DFT results

ZrV2N (space group P4/nmm) was studied in HSE06 hybrid DFT, where its density of states within about 0.2 eV of the Fermi level equals 0.606 states/eV per atom.